Computed values

Within DFT-LDA, TaBiSe₄ [I4₁/a, No. 88] (remark: doubtful: it includes the strain energy of another functional's geometry) is found to have an energy per atom referenced to the Cmmm structure of 11.83 meV atom⁻¹.

Within MACE-MPA-0 (machine-learned potential), CoIrSi₂ [P2₁, No. 4] (uniaxial strain ∥ [001]: +2.4%, transverse dimensions constant) is found to have a ΔE vs. the undeformed cell of 7.091 meV atom⁻¹ and a uniaxial stress (tension positive) of 7.357 GPa.

MnMgC₂O₆ [R3̄, No. 148] was studied in HSE03, where its total magnetic moment per atom equals 0.50 μB per atom.

Ta3N5 [Imm2] was studied in r²SCAN, where its largest N–ligand distance in the first coordination shell equals 2.336 Å.

Si4Ge3C [P-43m] (+3% biaxial strain in the (111) plane, other dimensions held) was studied in GGA-PBE (remark: doubtful), where its electronic DOS in a window of about ±0.2 eV centered on the Fermi energy equals 0.060 states/eV per atom.

VSnSe2S2 [P3m1] (-1.5% uniaxial strain along [1-100]) was studied in DFT-LDA, where its electronic DOS in a window of about ±0.2 eV centered on the Fermi energy equals 0.389 states/eV per atom, its degree of spin polarisation around E_F equals 70.64 % and its maximum site-projected spin moment equals 1.226 μB.

Mo₂WNbTe₈ [P6̄m2, No. 187] was studied in r²SCAN, where its electronic DOS in a window of about ±0.4 eV centered on the Fermi energy equals 0.261 states/eV per atom.

Mo6IrAu [Pm-3] (+1% biaxial strain in the (110) plane) was studied in r²SCAN, where its electronic DOS in a window of about ±0.2 eV centered on the Fermi energy equals 1.030 states/eV per atom.